{"compound": "GaN(10-10), with one F on each top Ga and one H on each top N", "system": "surface Ga atom (bonded to 3 N, and to Cl of the adsorbate; 1.6 Å below the adsorbate-free surface's top heavy atom) beside reacted SiMe3Cl (split into C3H9FSi (with F from the slab, with no bond to the surface) and Cl (on Ga)), adsorption density 1.01 nm⁻²", "method": "HSE06 ΔSCF on r2SCAN+rVV10 geometries", "remark": "its lab check passed, but had no case like this; its calibration, in a metal, may not carry over; other products may be lower", "Ga 2p3/2 BE (vs. E_vac of the adsorbate-free surface, one-point calibration to experiment) [eV]": 1124.13}
{"compound": "hydroxylated β-Ga2O3(010), with 5.8 terminal OH and 5.8 bridging OH per nm²", "system": "surface Ga atom (bonded to 5 O, and to F of the adsorbate; 1.9 Å below the adsorbate-free surface's top heavy atom; Ga-O 1.88 to 2.07 Å, Ga-adsorbate F 2.14 Å) beside intact adsorbed MoF6, coverage 0.73 per nm²", "method": "HSE06 ΔSCF on r2SCAN+rVV10 geometries", "remark": "its lab check passed, but had no case like this; its calibration, in a metal, may not carry over; at best metastable, as a reacted form is lower; a bond of the surface opens", "Ga 2p3/2 BE (vs. E_vac of the adsorbate-free surface, one-point calibration to experiment) [eV]": 1122.76}
{"compound": "clean GaAs(110) surface", "system": "surface Ga atom (bonded to 3 As, and to O of the adsorbate; 0.3 Å below the adsorbate-free surface's top heavy atom) beside intact adsorbed AlMe2(OiPr), adsorption density 0.74 nm⁻²", "method": "PBEsol ΔSCF on r2SCAN+rVV10 geometries", "remark": "its lab check passed, but had no case like this; its calibration, in a metal, may not carry over", "Ga 2p3/2 BE (vs. E_vac of the adsorbate-free surface, one-point calibration to experiment) [eV]": 1121.68}
{"compound": "amorphous InGaZnO4 with 6.9 OH per nm²", "system": "surface Ga atom (bonded to 4 O, and to O of the adsorbate; 1.0 Å below the adsorbate-free surface's top heavy atom) beside the adsorbed product of the step O-Ti(OiPr)3* + H2O → O-Ti(OH)(OiPr)2* + iPrOH (earlier: Ti(OiPr)4 binds at O-H and loses OiPr as iPrOH), coverage 0.86 per nm²", "method": "HSE06 ΔSCF on r2SCAN+rVV10 geometries", "remark": "its lab check passed, but had no case like this; one small patch, and a learned potential made the glass; the surface is metastable, as it has a lower form; its calibration, in a metal, may not carry over; the product may have lower forms", "Ga 2p3/2 BE (vs. E_vac of the adsorbate-free surface, one-point calibration to experiment) [eV]": 1122.18}